First-principles data

Q: What does r²SCAN+rVV10 give for Mg3O2Se [P4/mmm]?
A: The formation energy is -2.4 eV per atom.